LAK on r²SCAN geometries run on amorphous oxide with a metal composition of In:Ga:Zn = 2:1:2, O atom (bonded to 1 Ga and 3 Zn; 3.04 Å from the defect) at an O vacancy holding two H (charge 0; as two H on metals; the missing O was bonded to 1 In, 1 Ga and 1 Zn; nearest metals Ga at 1.7 Å, Zn at 2.1 Å, In at 2.2 Å, Zn at 3.4 Å and Ga at 3.5 Å) (remark: such values missed their lab check; a learned potential made the glass) finished: nuclear quadrupole coupling constant C_Q of ¹⁷O = 2.80 MHz